When Zr$_3$Fe$_2$Ir in P4/mmm is calculated with r2SCAN, the calculated energy band gap is 0.00 eV. When Cd substituting for Mg in Mg2Sc6CO in Fm-3m (1 in 6) is calculated with vdW-DF2, the substitution energy E$_{sub}$ is -0.61 eV. When an ultrathin sheet of CdSn$_2$O$_2$Br$_2$ in C2/m (3 layers) is calculated with r2SCAN+rVV10, the conduction band minimum below the vacuum level is 3.61 eV. We ran PBEsol on Ni substituting for Pt (next to 4 Mo and 8 Pt) in MoPt3 in Pmmm (8.33% Ni) and found that its N(E) within ~0.4 eV of E$_F$ is 0.808 states/eV per atom. We ran PBEsol on Nb substituting for Ti in TiIrRhIn in I$\bar{4}$m2 (1 in 8) and found that its N(E) within ~0.4 eV of E$_F$ is 0.389 states/eV per atom. We ran PBEsol+DMFT on Ni substituting for vanadium in Rb$_2$LiVF$_6$ in Fm$\bar{3}$m (1 in 4) and found that its highest long-lived on-site d-electron moment in the paramagnetic (PM) phase is 1.957 μ_B and its highest instantaneous on-site magnetic moment of the d electrons is 2.101 μ_B. When MoCr4 in I4/m is calculated with BEEF-vdW (remark: doubtful: the average over energy may be far from the value at the Fermi level itself, and can even change the other way), the N(E) within ~0.4 eV of E$_F$ is 0.822 states/eV per atom. When P substituting for As in Pd$_3$As in P1 (1 in 8) is calculated with MACE-MPA-0 (machine-learned potential), the substitution energy E$_{sub}$ is -0.34 eV. We ran SevenNet-l3i5 (machine-learned potential) on Ni$_3$AgAl$_4$ in P4/mmm and found that its softest optical mode frequency at q = 0 (negative if unstable) is 40.85 cm^-1. We ran LDA on a (100) slab of CuBiS$_2$ in Fdd2 (5.7 Å film) (remark: doubtful: it includes the strain energy of another functional's geometry) and found that its surface energy γ is 0.57 J/m². We ran v2-sregTM on the (110) surface of Sr4CaZn in P4/mmm (11.1 Å film) (remark: doubtful) and found that its N(E) within ~0.2 eV of E$_F$ is 1.170 states/eV per atom. When N substituting for C in YPt$_2$B$_2$C in I4/mmm (20% N) is calculated with MS0, the N(E) within ~0.4 eV of E$_F$ is 0.267 states/eV per atom. We ran HISS on a (11$\bar{2}$0) slab of Hf$_4$InGaN$_2$ in P$\bar{6}$m2 (6.4 Å film) (remark: doubtful: it includes the strain energy of another functional's geometry) and found that its surface energy γ is 1.93 J/m². We ran SOGGA11 on a neutral Ni-on-La antisite defect in La$_2$PdNi$_3$Ga$_4$ in P$\bar{4}$m2 (30-atom cell) and found that its N(E) within ~0.4 eV of E$_F$ is 0.705 states/eV per atom. When a (11$\bar{2}$0) slab of GaAl$_4$P$_2$As$_3$ in R3m (4.0 Å film) is calculated with HSE06, the calculated E$_g$^dir is 2.845 eV. When the (110) surface of Hf3Se4 in C2/m (13.7 Å film) is calculated with r2SCAN, the average nearest-neighbor distance is 2.623 angstrom, the film thickness measured between the outermost atomic centers is 13.18 angstrom and the shortest interatomic contact is 2.536 angstrom.